When the SrSnO3/KTaO3 interface, pseudomorphic on LaAl0.25Sc0.75O3(001) is calculated with a dielectric-dependent hybrid + spin-orbit coupling (remark: this method failed a lab check: barrier for electrons), the band offset CBM(KTaO3) − CBM(SrSnO3) is -0.324 eV.

When the In0.1875Al0.0625Ga0.75As/AlxGa1−xAs (x = 0.375) interface, pseudomorphic on GaAs(001) is calculated with HSE06 + spin-orbit coupling, the band offset CBM(Al0.375Ga0.625As) − CBM(In0.1875Al0.0625Ga0.75As) is 0.434 eV, the band offset VBM(In0.1875Al0.0625Ga0.75As) − VBM(Al0.375Ga0.625As) is 0.257 eV, the calculated band gap of In0.1875Al0.0625Ga0.75As is 1.12 eV and the calculated band gap of Al0.375Ga0.625As is 1.81 eV.

When the ZnO/MgxZn1−xO (x = 0.3125) interface, pseudomorphic on GaN(10−10) is calculated with HSE06 + spin-orbit coupling, the band offset CBM(Mg0.3125Zn0.6875O) − CBM(ZnO) is 0.390 eV, the calculated band gap of ZnO is 2.47 eV and the calculated band gap of Mg0.3125Zn0.6875O is 3.13 eV.

We ran HSE06 + spin-orbit coupling on the InP/InAs interface, pseudomorphic on InP(110) and found that its band offset CBM(InAs) − CBM(InP) is -0.397 eV, its band offset VBM(InP) − VBM(InAs) is -0.613 eV, its calculated band gap of InP is 1.38 eV and its calculated band gap of InAs is 0.375 eV. In experiments on the interface of InP with InAs, the conduction band offset is 0.5 eV (InP's edge is the higher).

When GaAs0.75Sb0.25/In0.0625Al0.25Ga0.6875As0.9375Sb0.0625 on GaAs(001) is calculated with HSE06 + spin-orbit coupling, the band offset CBM(In0.0625Al0.25Ga0.6875As0.9375Sb0.0625) − CBM(GaAs0.75Sb0.25) is 0.0887 eV, the band offset VBM(GaAs0.75Sb0.25) − VBM(In0.0625Al0.25Ga0.6875As0.9375Sb0.0625) is 0.388 eV, the calculated band gap of GaAs0.75Sb0.25 is 0.941 eV and the calculated band gap of In0.0625Al0.25Ga0.6875As0.9375Sb0.0625 is 1.42 eV.

When the Si0.1875Ge0.71875Sn0.09375/Ge interface, pseudomorphic on Ge(001) is calculated with HSE06 + spin-orbit coupling, the band offset CBM(Ge) − CBM(Si0.1875Ge0.71875Sn0.09375) is -0.00776 eV, the band offset VBM(Si0.1875Ge0.71875Sn0.09375) − VBM(Ge) is 0.0170 eV, the calculated band gap of Si0.1875Ge0.71875Sn0.09375 is 0.707 eV and the calculated band gap of Ge is 0.716 eV.

We ran HSE06 + spin-orbit coupling on the GaAs1−xSbx (x = 0.125)/GaAs interface, pseudomorphic on GaAs0.875Sb0.125(001) and found that its band offset CBM(GaAs) − CBM(GaAs0.875Sb0.125) is 0.0496 eV, its band offset VBM(GaAs0.875Sb0.125) − VBM(GaAs) is 0.121 eV, its calculated band gap of GaAs0.875Sb0.125 is 0.993 eV and its calculated band gap of GaAs is 1.16 eV.

When the AlxGa1−xP (x = 0.8125)/AlxGa1−xAs (x = 0.1875) interface, pseudomorphic on GaAs(001) is calculated with HSE06 + spin-orbit coupling, the band offset CBM(Al0.1875Ga0.8125As) − CBM(Al0.8125Ga0.1875P) is 0.368 eV, the band offset VBM(Al0.8125Ga0.1875P) − VBM(Al0.1875Ga0.8125As) is -0.688 eV, the calculated band gap of Al0.8125Ga0.1875P is 1.85 eV and the calculated band gap of Al0.1875Ga0.8125As is 1.53 eV.

When the GaN/In0.125Al0.8125Ga0.0625N interface, pseudomorphic on GaN(10−10) is calculated with HSE06 + spin-orbit coupling, the band offset CBM(In0.125Al0.8125Ga0.0625N) − CBM(GaN) is 0.456 eV, the calculated band gap of GaN is 3.22 eV and the calculated band gap of In0.125Al0.8125Ga0.0625N is 4.07 eV.

When the AlAs1−xPx (x = 0.75)/In0.125Al0.75Ga0.125As interface, pseudomorphic on GaAs(001) is calculated with HSE06 + spin-orbit coupling, the band offset CBM(In0.125Al0.75Ga0.125As) − CBM(AlAs0.25P0.75) is 0.445 eV, the band offset VBM(AlAs0.25P0.75) − VBM(In0.125Al0.75Ga0.125As) is -0.448 eV, the calculated band gap of AlAs0.25P0.75 is 1.87 eV and the calculated band gap of In0.125Al0.75Ga0.125As is 1.87 eV.

We ran HSE06 + spin-orbit coupling on Zn0.0625Cd0.9375Se/Zn0.1875Cd0.3125Mg0.5Se on Zn0.125Cd0.875Se(001) and found that its band offset CBM(Zn0.1875Cd0.3125Mg0.5Se) − CBM(Zn0.0625Cd0.9375Se) is 0.668 eV, its band offset VBM(Zn0.0625Cd0.9375Se) − VBM(Zn0.1875Cd0.3125Mg0.5Se) is 0.328 eV, its calculated band gap of Zn0.0625Cd0.9375Se is 1.41 eV and its calculated band gap of Zn0.1875Cd0.3125Mg0.5Se is 2.40 eV.

When the β-Al0.75In0.5Ga0.75O3/β-Ga2O3 interface, pseudomorphic on β-In0.25Ga1.75O3(001) is calculated with a dielectric-dependent hybrid + spin-orbit coupling, the band offset CBM(β-Ga2O3) − CBM(β-Al0.75In0.5Ga0.75O3) is -0.149 eV, the calculated band gap of β-Al0.75In0.5Ga0.75O3 is 4.94 eV and the calculated band gap of β-Ga2O3 is 4.80 eV.